Relaxed structures from a DFT study of the reaction Al(CH3)3* → Al(CH3)2* + CH3* on Al/Rh-terminated RhAl(110) precovered with 3.0 CH2CHCH2 per nm²

They can include metastable forms and reference structures, such as a clean host or a free molecule. Learned potentials proposed many of the starting structures, and made any amorphous part.

A slab (Al32C9H15Rh32), relaxed in rev-vdW-DF2 with the first 32 atoms held:
88
Lattice="10.3569 0 0 -3.4523 9.7646 0 0 0 25" pbc="T T F"
Rh 0.863 1.221 6
Al 3.452 1.221 6
Rh 6.042 1.221 6
Al 8.631 1.221 6
Al 0 3.662 6
Rh 2.589 3.662 6
Al 5.178 3.662 6
Rh 7.768 3.662 6
Rh -0.863 6.103 6
Al 1.726 6.103 6
Rh 4.315 6.103 6
Al 6.905 6.103 6
Al -1.726 8.544 6
Rh 0.863 8.544 6
Al 3.452 8.544 6
Rh 6.042 8.544 6
Al 0 0 8.114
Rh 2.589 0 8.114
Al 5.178 0 8.114
Rh 7.768 0 8.114
Rh -0.863 2.441 8.114
Al 1.726 2.441 8.114
Rh 4.315 2.441 8.114
Al 6.905 2.441 8.114
Al -1.726 4.882 8.114
Rh 0.863 4.882 8.114
Al 3.452 4.882 8.114
Rh 6.042 4.882 8.114
Rh -2.589 7.324 8.114
Al 0 7.324 8.114
Rh 2.589 7.324 8.114
Al 5.179 7.324 8.114
Rh 0.866 1.217 10.165
Rh 6.015 1.26 10.246
Rh 7.781 3.63 10.21
Al 0.004 3.666 10.248
Rh 2.583 3.673 10.212
Rh -0.863 6.103 10.208
Rh 4.315 6.104 10.172
Al 6.9 6.097 10.244
Al 3.453 8.548 10.233
Rh 6.077 8.512 10.195
Rh 0.842 8.562 10.173
Al 3.459 1.221 10.271
Al 8.615 1.212 10.261
Al 5.185 3.659 10.28
Al 1.738 6.114 10.253
Al -1.732 8.536 10.259
Rh 6.041 4.917 12.237
Rh 2.609 7.337 12.25
Rh 4.317 9.731 12.232
Al 10.3 0.038 12.304
Al 1.758 2.385 12.279
Rh -0.774 2.473 12.34
Al 8.587 4.899 12.28
Al 0.073 7.313 12.292
Rh 4.262 2.464 12.414
Rh 0.856 4.886 12.416
Al 3.45 4.923 12.359
Rh -2.562 7.32 12.44
Al 5.174 7.334 12.443
Rh -0.913 9.699 12.353
Al 1.739 9.74 12.368
Al 6.991 2.421 12.645
C -0.423 2.841 14.466
C -0.18 4.28 14.465
C -1.671 7.935 14.503
C -1.351 9.364 14.469
C 5.073 1.992 14.555
C 6.472 2.44 14.649
C 3.95 2.837 14.598
H -1.068 4.909 14.64
C 1.086 4.9 14.616
C 7.379 7.398 14.622
H 4.898 0.927 14.749
H -0.83 7.266 14.736
H 1.274 0.222 14.839
H 0.433 2.266 14.849
H 2.995 2.406 14.91
H 4.108 3.878 14.899
H 6.565 8.081 14.889
H 9.01 2.543 14.969
H 1.915 4.279 14.958
H 1.135 5.932 14.967
H 7.258 6.387 15.015
H -0.415 9.615 14.984
H 6.565 3.46 15.054
H 7.104 1.733 15.205
